DFT results

PET-OMat-S (machine-learned potential) gives Zr substituting for Sn in TiSnS4 (Imma) (1 in 6) a substitution energy of -3.6 eV.